DFT results

With optB88-vdW on rev-vdW-DF2 geometries, we obtain for an ordered monolayer of the alcohol C8H18O (R-OH → RO* + ½ H2, R = octyl) on bare Ta(110) (5.21 molecules per nm², 2 per cell) (remark: not checked against measurements; noisy by about 0.05 eV) a work function of the bare surface of 4.99 eV.
With transition-state theory on r²SCAN+rVV10, we obtain for a Zn monomer at a close-packed step on Au(100) (remark: this method missed its lab check on barriers; a lower route may have been missed) a hop frequency per pathway for crossing the descending step at 25 °C of 0.14 s⁻¹, a hop frequency per pathway for crossing the descending step at 100 °C of 76 s⁻¹, a hop frequency per pathway for crossing the descending step at 250 °C of 100000 s⁻¹ and a hop frequency per pathway for crossing the descending step at 400 °C of 5.6e+06 s⁻¹.
Calculations on a Ga atom (neighbours O at 1.79, 1.84 and 1.85 Å; nearest metal Zn at 2.97 Å; 2.17 Å from the defect) at an O vacancy holding one H (charge 0; as H on metal; the missing O was bonded to 2 Ga and 2 Zn; nearest metals Zn at 1.7 Å, Zn at 2.0 Å, Ga at 2.2 Å, Ga at 2.4 Å and Zn at 3.4 Å) in am-InGaZnO4 with HSE06 on r²SCAN geometries (remark: not checked against measurements; a learned potential made the glass; this method's Ga and In couplings were 30 to 70% too small in two measured radicals; the isotropic part lacks core polarization; this form is never the stable one in HSE06) yield an A_iso(⁶⁹Ga) of 648 MHz, a ⁶⁹Ga principal hyperfine coupling (smallest in magnitude) of 591 MHz, a principal value of A(⁶⁹Ga) with the second-largest magnitude of 599 MHz and a principal ⁶⁹Ga hyperfine coupling constant of largest magnitude of 754 MHz.
With RPBE//rev-vdW-DF2, we obtain for the reaction Ru(CH2CHCHCH2)(PhEt)* → Ru(CH2CHCHCH2)* + PhEt* on Ru(10-15) precovered with 11.8 H per nm² (1.69 nm² cell, PhEt: ethylbenzene) (remark: the clean surface's value is doubtful) a change in apparent activation energy relative to the clean surface, both measured from the gas phase of 1.81 eV.
Calculations on an N atom (in C2H6N; bonded to 2 C, and to 2 Rh of the surface) of the adsorbed product of the step SiMe3(NMe2) → SiMe3* + NMe2* on bare Rh(111) surface (areal coverage of 1.01 per square nanometer) with PBEsol ΔSCF on r²SCAN+rVV10 geometries (remark: its lab check passed, but had no case like this; the product may have lower forms) yield a N 1s binding energy (referenced to the Fermi level, calibrated to one measured line) of 398.63 eV.
Calculations on the point defect In_P in InP (indium monophosphide) (charge 0, spin 1, about C3v symmetry, nucleus: In with 4 P at 2.55 to 2.56 Å, 6.48 Å from the atom with the most spin, mean of 6 alike) with PBEsol on HSE06 geometries yield an integrated spin magnetization in the atom's Voronoi volume of 0.015 electrons.
With ωB97M-V/SMD//B3LYP-D4 with 12 explicit outer waters, we obtain for the aqueous equilibrium [CuBr(H2O)4]⁺ + Br⁻ ⇌ [CuBr2(H2O)3] + H2O (remark: this method missed its lab check; the method's mean absolute error on like measurements is 2.5 log units) a decadic logarithm of the complexation constant at 25 °C of 0.5 and a standard Gibbs free energy change for the reaction at 25 °C of -2.9 kJ mol⁻¹.
With r²SCAN+rVV10 on rev-vdW-DF2 geometries, we obtain for an ordered monolayer of the thiol C11H24OS (R-SH → RS* + ½ H2, R = 11-hydroxyundecyl) on clean platinum (111) surface (grafting density 3.75 molecules/nm², 1 per simulation cell) (remark: this kind of calculation missed its lab check; such changes were mostly too negative) a ΔΦ of -2.23 eV.
Calculations on niobium interstitial in amorphous Si3N4 (EF halfway between the valence and conduction band edges) with DD-PBE0 on r²SCAN geometries (remark: not checked against measurements; a learned potential made the glass; the guest binds to a flaw of the glass in some cells) yield a ground-state charge state of 1 e.
Calculations on the gas-phase silylation MoO2Br2 + Si2Cl6 → MoO2(SiCl3)Br + SiBrCl3 with transition-state theory with Eckart tunneling on ωB97M-V//ωB97X-D3(BJ) (remark: not checked against measurements) yield a log10 of the high-pressure-limit rate constant (cm³ molecule⁻¹ s⁻¹) at 100 °C of -48.8, a log10 of the high-pressure-limit rate constant (cm³ molecule⁻¹ s⁻¹) at 200 °C of -41.9, a log10 of the high-pressure-limit rate constant (cm³ molecule⁻¹ s⁻¹) at 300 °C of -37.4 and a log10 of the high-pressure-limit rate constant (cm³ molecule⁻¹ s⁻¹) at 400 °C of -34.1.
With r²SCAN+rVV10, we obtain for the reaction HCl(g) → Cl* + H* (dissociative adsorption; Cl goes to the In adatom and H to the In rest atom) at an adatom and the nearest rest atom (bare In and bare In) on clean InN(0001)-(2×2) with In adatoms (1.30 nm² slab cell) (remark: this method missed its lab check on barriers; a barrierless path may exist; the path was followed in a higher electronic state) a transition state energy with respect to the isolated reactants of -0.07 eV.
With transition-state theory on r²SCAN+rVV10, we obtain for the reaction Hf-O + H2S → Hf-SH + H-O of one molecule with one Hf-O bond in HfSiO4 in non-crystalline form (attack at the Hf of one HfO6 unit, 2.02 Å bond taken as typical, leaving O shared by 3 Hf at 113° and 147° to this bond) (remark: not checked against measurements; a learned potential made the glass; other bonds change too; the search is unsure in glasses with a metal; includes the molecule's move from another atom, where it may react more easily; the attacked bond doesn't fully break; no tunnelling or back reaction) a decadic logarithm of the rate coefficient in s⁻¹ for a molecule in the site neighbouring the bond at 400 °C of 6.6 and a decadic logarithm of the rate coefficient in s⁻¹ for a molecule in the site neighbouring the bond at 900 °C of 9.3.
Calculations on an O atom (bonded to 3 Ga; 1.94 Å from the defect) at interstitial H (charge -1; as a hydroxyl; nearest metals Ga at 2.5 Å, Ga at 2.5 Å, Ga at 2.8 Å, Ga at 2.9 Å and Ga at 3.1 Å) in am-Ga2O3 with LAK on r²SCAN geometries (remark: such values missed their lab check; a learned potential made the glass; metals trap two of the electrons) yield a C_Q(¹⁷O) of 4.61 MHz.
With PBEsol (partly with r²SCAN force constants) + T-matrix and Boltzmann transport, we obtain for the point defect Li_i in C (carbon) [Fd-3m] (charge state q = 0, spin S = 1/2) (remark: the same calculation in r2SCAN missed its lab check; leaves out scattering by the defect's spin or reorientation; from a small supercell, whose images affect the defect strongly) a κ_lat(300 K) at a defect concentration of 1×10¹⁷ cm⁻³ of 2310 W/(m K), a phonon heat conductivity for 1 × 10¹⁸ defects per cubic centimetre at 300 K of 2250 W/(m K), a κ_lat(300 K) at a defect concentration of 1×10¹⁹ cm⁻³ of 1840 W/(m K), a lattice thermal conductivity κL (300 K, 1e20 defects/cm³) of 963 W/(m K) and a lattice part of the thermal conductivity at 300 K with 1 × 10²¹ defects per cm³ of 426 W/(m K).
Calculations on the gas-phase addition TS for VOCl3 + Si2H6 → V(SiH3O)(SiH3)Cl3 (reaction path with spin multiplicity 1) with ωB97X-D3(BJ) yield a breaking Si–Si bond length of 2.66 Å, a Si-Si Mayer bond order (breaking bond) of 0.41, a length of the developing vanadium–silicon bond of 2.55 Å, a Mayer bond order of the incipient V···Si bond of 0.60, a length of the developing silicon–oxygen bond of 2.14 Å and a Mayer bond order of the incipient Si···O bond of 0.38.
With r²SCAN+rVV10, we obtain for the antipolar Pbca polymorph of ZrO2 containing 12.5% gadolinium in its cation sublattice and 6.25% fluorine in its anion sublattice (0 GPa, Zr28Gd4O60F4 quasirandom supercell, single configuration) (remark: not checked against measurements) a relative energy with respect to the ferroelectric Pca2_1 phase of -10.3 meV per formula unit.